nickel vacancy defect in the amorphous phase of Zr61Ni39, averaged over the different sites
functional: RPBE on r2SCAN geometries
remark: not checked against measurements; a learned potential made the glass; only 2 sites gave a value; sites were chosen for an easy hop of the host's atom
vacancy hopping barrier through exchange with a neighbouring Ni atom: 0.20 eV

nickel vacancy defect in the amorphous phase of Ni50Zr50, averaged over the different sites
functional: RPBE on r2SCAN geometries
remark: not checked against measurements; a learned potential made the glass; only 2 sites gave a value; sites were chosen for an easy hop of the host's atom
vacancy hopping barrier through exchange with a neighbouring Ni atom: 0.39 eV

a vacancy of Ni in amorphous Ni60Nb40, mean over sites
functional: r²SCAN
remark: not checked against measurements; a learned potential made the glass; only 2 sites gave a value; sites were chosen for an easy hop of the host's atom
vacancy hopping barrier through exchange with a neighbouring Ni atom: 0.33 eV